First-principles data

ThNi5Be4Si4 (I4/mcm); r²SCAN; ρ 6.76 g/cc; cohesive energy of the solid 5.05 eV atom⁻¹; density of states at the Fermi energy 0.193 per eV per atom
BaAl4 (I4/mmm); r2SCAN+rVV10; ρ 3.48 g/cc; E_compound − E_competing phases -104 meV/atom; cohesive energy of the solid 3.73 eV atom⁻¹; density of states at the Fermi energy 0.23 per eV per atom [measured: density 3.54 g/cm³ (X-ray density)]